DFT results

rhombohedral GaCrO3 (R-3, rhombohedral), element: Ga
functional: harmonic phonons in HSE06 (as a correction to r²SCAN's, with PBEsol+U's Born charges)
HSE06-calculated single-axis √⟨u²⟩ of Ga at T = 0 K: 0.035 angstrom
HSE06-calculated single-axis √⟨u²⟩ of Ga at T = 298 K: 0.058 angstrom